{"formula": "V6RhNi", "sg": "Pm-3", "xc": "PET-OMat-S (machine-learned potential)", "longitudinal sound velocity vl (polycrystalline) [km s⁻¹]": 6.550, "aggregate shear-wave velocity VS [km s⁻¹]": 3.502, "elastic-constant Debye temperature TD [K]": 492.8}
{"formula": "Mn2CoAl", "sg": "P4mm", "xc": "PBEsol", "remark": "doubtful", "longitudinal sound velocity vl (polycrystalline) [km s⁻¹]": 7.038, "aggregate shear-wave velocity VS [km s⁻¹]": 4.149, "elastic-constant Debye temperature TD [K]": 610.8}
{"formula": "Be3Mn4Si3O12S", "sg": "P-43n", "xc": "PET-OMat-S (machine-learned potential)", "remark": "not the ground state", "longitudinal sound velocity vl (polycrystalline) [km s⁻¹]": 7.367, "aggregate shear-wave velocity VS [km s⁻¹]": 3.765, "elastic-constant Debye temperature TD [K]": 536.3}
{"formula": "In2Ga3AlP4Sb2", "sg": "Cm", "xc": "PET-MAD-S 1.6 (machine-learned potential)", "longitudinal sound velocity vl (polycrystalline) [km s⁻¹]": 4.809, "aggregate shear-wave velocity VS [km s⁻¹]": 2.723, "elastic-constant Debye temperature TD [K]": 309.1}
{"formula": "Ba3Sr5Ca2Zn2", "sg": "Imm2", "xc": "PBEsol", "longitudinal sound velocity vl (polycrystalline) [km s⁻¹]": 2.875, "aggregate shear-wave velocity VS [km s⁻¹]": 1.687, "elastic-constant Debye temperature TD [K]": 158.6}
{"formula": "La2CeSn3Bi6", "sg": "C2/m", "xc": "PBEsol", "longitudinal sound velocity vl (polycrystalline) [km s⁻¹]": 3.000, "aggregate shear-wave velocity VS [km s⁻¹]": 1.464, "elastic-constant Debye temperature TD [K]": 160.3}
{"formula": "Li3Hg2In3SeS7", "sg": "P1", "xc": "PBEsol", "longitudinal sound velocity vl (polycrystalline) [km s⁻¹]": 3.662, "aggregate shear-wave velocity VS [km s⁻¹]": 1.809, "elastic-constant Debye temperature TD [K]": 211.0}
{"formula": "Zn3HgSe4", "sg": "Cm", "xc": "PBEsol", "longitudinal sound velocity vl (polycrystalline) [km s⁻¹]": 3.831, "aggregate shear-wave velocity VS [km s⁻¹]": 1.930, "elastic-constant Debye temperature TD [K]": 223.8}
{"formula": "Ca2MgHg3O6", "sg": "C2/m", "xc": "PBEsol", "longitudinal sound velocity vl (polycrystalline) [km s⁻¹]": 3.961, "aggregate shear-wave velocity VS [km s⁻¹]": 1.744, "elastic-constant Debye temperature TD [K]": 234.2}
{"formula": "Al7P4SbAs2", "sg": "P1", "xc": "PET-MAD-S 1.6 (machine-learned potential)", "longitudinal sound velocity vl (polycrystalline) [km s⁻¹]": 6.365, "aggregate shear-wave velocity VS [km s⁻¹]": 3.671, "elastic-constant Debye temperature TD [K]": 430.9}
{"formula": "Fe5Ni7", "sg": "C2/m", "xc": "PBEsol", "longitudinal sound velocity vl (polycrystalline) [km s⁻¹]": 6.184, "aggregate shear-wave velocity VS [km s⁻¹]": 3.249, "elastic-constant Debye temperature TD [K]": 490.2}
{"formula": "Cs2ZnSnTe3Se", "sg": "Cm", "xc": "PBEsol", "longitudinal sound velocity vl (polycrystalline) [km s⁻¹]": 2.401, "aggregate shear-wave velocity VS [km s⁻¹]": 1.328, "elastic-constant Debye temperature TD [K]": 134.1}
{"formula": "InGa3Al6As6Sb4", "sg": "C2", "xc": "PET-OMat-S+D3(BJ) (machine-learned potential)", "longitudinal sound velocity vl (polycrystalline) [km s⁻¹]": 4.734, "aggregate shear-wave velocity VS [km s⁻¹]": 2.630, "elastic-constant Debye temperature TD [K]": 295.0}
{"formula": "In5AlAs2P2Sb2", "sg": "Pm", "xc": "PET-OMAD-S (machine-learned potential)", "longitudinal sound velocity vl (polycrystalline) [km s⁻¹]": 4.061, "aggregate shear-wave velocity VS [km s⁻¹]": 2.169, "elastic-constant Debye temperature TD [K]": 236.6}
{"formula": "Sc2Co3In", "sg": "P63/mmc", "xc": "PBEsol", "longitudinal sound velocity vl (polycrystalline) [km s⁻¹]": 4.962, "aggregate shear-wave velocity VS [km s⁻¹]": 2.254, "elastic-constant Debye temperature TD [K]": 306.7}
{"formula": "Co5Ir7", "sg": "Cmmm", "xc": "r2SCAN", "longitudinal sound velocity vl (polycrystalline) [km s⁻¹]": 5.033, "aggregate shear-wave velocity VS [km s⁻¹]": 2.622, "elastic-constant Debye temperature TD [K]": 372.1}
{"formula": "NbMo2C3", "sg": "P-62c", "xc": "PBEsol", "longitudinal sound velocity vl (polycrystalline) [km s⁻¹]": 8.518, "aggregate shear-wave velocity VS [km s⁻¹]": 4.902, "elastic-constant Debye temperature TD [K]": 739.6}
{"formula": "CoPt", "sg": "P-3m1", "xc": "PBEsol", "longitudinal sound velocity vl (polycrystalline) [km s⁻¹]": 4.863, "aggregate shear-wave velocity VS [km s⁻¹]": 2.399, "elastic-constant Debye temperature TD [K]": 340.2}
{"formula": "In3Ga3N3PAs2", "sg": "P1", "xc": "PET-OMAD-S (machine-learned potential)", "longitudinal sound velocity vl (polycrystalline) [km s⁻¹]": 4.638, "aggregate shear-wave velocity VS [km s⁻¹]": 2.224, "elastic-constant Debye temperature TD [K]": 281.7}
{"formula": "LaThPt4Si4", "sg": "Cmmm", "xc": "PBEsol", "longitudinal sound velocity vl (polycrystalline) [km s⁻¹]": 4.338, "aggregate shear-wave velocity VS [km s⁻¹]": 2.003, "elastic-constant Debye temperature TD [K]": 257.7}
{"formula": "Co3Ni", "sg": "Pmmn", "xc": "PBEsol", "longitudinal sound velocity vl (polycrystalline) [km s⁻¹]": 6.604, "aggregate shear-wave velocity VS [km s⁻¹]": 3.643, "elastic-constant Debye temperature TD [K]": 554.1}
{"formula": "AlInGa2PSb3", "sg": "Pm", "xc": "PBEsol", "longitudinal sound velocity vl (polycrystalline) [km s⁻¹]": 4.232, "aggregate shear-wave velocity VS [km s⁻¹]": 2.329, "elastic-constant Debye temperature TD [K]": 254.8}
{"formula": "BaSr2TeS2", "sg": "Cc", "xc": "HSE12s", "longitudinal sound velocity vl (polycrystalline) [km s⁻¹]": 4.208, "aggregate shear-wave velocity VS [km s⁻¹]": 2.447, "elastic-constant Debye temperature TD [K]": 252.8}
{"formula": "Ge6Sn3SiC6", "sg": "Pm", "xc": "PET-OMat-S+D3(BJ) (machine-learned potential)", "longitudinal sound velocity vl (polycrystalline) [km s⁻¹]": 6.207, "aggregate shear-wave velocity VS [km s⁻¹]": 3.734, "elastic-constant Debye temperature TD [K]": 492.5}